Computed values

| formula | case | theory | remark | E<sub>vac</sub> − E<sub>VBM</sub> [eV] |
|---|---|---|---|---|
| InTe | sheet | HSE06@PBE | - | 5.77 |
| ordered In<sub>0.5</sub>Ga<sub>0.5</sub>Se | ultrathin sheet | PBEsol+D3 | doubtful | 6.05 |
| GaS | sheet, on the lattice of GaSe | DFT (PBEsol) | - | 6.01 |
| ZrSe<sub>2</sub> | ultrathin sheet, uniaxial strain ε<sub>xx</sub> = -2.4%, x ∥ shortest lattice vector | DFT (PBEsol) | - | 5.33 |
| ZnSc<sub>2</sub>Se<sub>4</sub> | ultrathin sheet | DFT (PBEsol) | - | 5.39 |
| HfZrN2I2 | sheet | r2SCAN meta-GGA | doubtful | 5.15 |
| HfSnS<sub>2</sub>Se<sub>2</sub> | ultrathin sheet, +3% in-plane uniaxial strain perpendicular to the shortest lattice vector | HSE06 hybrid DFT | doubtful | 6.24 |
| ordered InSe<sub>0.5</sub>S<sub>0.5</sub> | ultrathin sheet, +1% equibiaxial in-plane strain | HSE03 | doubtful | 6.58 |
| SnZnSSe | ultrathin sheet | LAK | doubtful | 4.89 |
| Sn<sub>2</sub>AsPCl<sub>2</sub> | ultrathin sheet | r2SCAN meta-GGA | doubtful | 6.07 |
| NaAlI4 | sheet | PBE0@PBE | - | 6.89 |
| ordered GeS<sub>0.5</sub>Se<sub>0.5</sub> | ultrathin sheet | LAK | - | 4.71 |
| GeBi<sub>2</sub>Te<sub>4</sub> | ultrathin sheet | LAK | - | 5.27 |
| AuHO2 | sheet, -0.75% uniaxial strain along a shortest lattice vector | DFT (PBE) | doubtful | 6.37 |
| BiSbSe<sub>3</sub> | ultrathin sheet, uniaxial strain ε<sub>xx</sub> = -2%, x ∥ shortest lattice vector | DFT (PBE) | - | 5.62 |
| InI | ultrathin sheet, +1% in-plane uniaxial strain perpendicular to the shortest lattice vector | DFT-LDA | - | 4.79 |
| BiGaS<sub>3</sub> | ultrathin sheet | revPBE | - | 5.96 |
| In3Se2S | sheet | HSE06@PBE | doubtful | 6.56 |
| SnSSe | sheet, +4.8% biaxial strain in its plane | DFT (PBEsol) | doubtful | 6.46 |
| ordered MoSe<sub>1.75</sub>S<sub>0.25</sub> | ultrathin sheet | PBE0@PBE | doubtful | 5.77 |
| BiGe<sub>2</sub>SbS<sub>5</sub> | ultrathin sheet, +2.25% equibiaxial in-plane strain | DFT (PBEsol) | doubtful | 5.66 |
| Cs<sub>2</sub>S | ultrathin sheet | DFT-LDA | - | 2.31 |
| ordered HfPtSe<sub>1.5</sub>S<sub>2.5</sub> | ultrathin sheet, +3% equibiaxial in-plane strain | HSE06@PBE | - | 6.39 |
| CaH<sub>4</sub>HgO<sub>4</sub> | ultrathin sheet | r2SCAN meta-GGA | - | 4.63 |
| ordered Cd<sub>0.5</sub>Zn<sub>0.5</sub>Cl<sub>2</sub> | ultrathin sheet, +1.2% equibiaxial in-plane strain | HSE06@PBE | - | 8.91 |
| MoSeS | ultrathin sheet | DFT (PBEsol) | doubtful | 5.32 |
| GeSb<sub>2</sub>SeTe<sub>3</sub> | ultrathin sheet, uniaxial strain ε<sub>xx</sub> = +1%, x ∥ shortest lattice vector | HSE06 hybrid DFT | doubtful: the step to a band edge, which was taken from another method's bands, may not hold here | 5.27 |
| AgBiCl<sub>4</sub> | ultrathin sheet, uniaxial strain ε<sub>xx</sub> = +4%, x ∥ shortest lattice vector | PBE+D3 | - | 6.27 |
| AsSbSeTe<sub>2</sub> | ultrathin sheet | DFT (PBEsol) | doubtful | 4.68 |
| ordered Ge<sub>2</sub>PBr<sub>0.5</sub>Cl<sub>0.5</sub> | ultrathin sheet, +6% in-plane uniaxial strain perpendicular to the shortest lattice vector | DFT (PBEsol) | doubtful | 5.41 |
| ordered BiSbSe<sub>0.5</sub>STe<sub>1.5</sub> | ultrathin sheet | r2SCAN meta-GGA | - | 5.55 |
| WS<sub>2</sub> | ultrathin sheet | HSE06@PBE | - | 5.88 |